Simulation summary

formula & system & theory & remark & result \\
\hline
bare Au(111) & ordered monolayer of the sulfonic acid C6H6O3S (R-SO3H → RSO3* + ½ H2, R = phenyl), 4.58 molecules per nm², 2 per cell & r²SCAN+rVV10 on rev-vdW-DF2 geometries & this kind of calculation missed its lab check; such changes were mostly too negative; without the herringbone reconstruction & WF shift vs. uncoated substrate -1.52 eV \\
uncoated AlN(10-10) substrate & ordered monolayer of the carboxylic acid C7H5F9O2 (R-COOH → RCOO* + H*, R = 1H,1H,2H,2H-perfluorohexyl, H* on a surface anion), surface density 2.16 molecules per nm², 1 in each cell & rev-vdW-DF2 & this kind of calculation missed its lab check; such changes were mostly too negative & surface-dipole contribution to the work function change on coating (vacuum-level step, no band bending) -0.22 eV \\